Calculated properties

| Formula | Space group | Case | Functional | Remark | Result |
|---|---|---|---|---|---|
| tungsten(VI) oxide | P2₁/c | interstitial arsenic | DD-RSH-CAM | this charge state isn't settled | r_min(As–O), charge state q = +5 1.80 Å |
| tetragonal BaTiO3 | P4mm | As on O's site, on the 1b site with 2 Ti neighbours at a mean 2.05 Å | r²SCAN | the perfect host is probably unstable at 0 K | r_min(As–O), charge state q = +7 1.76 Å; As displacement from the ideal lattice site, charge state +7 1.67 Å |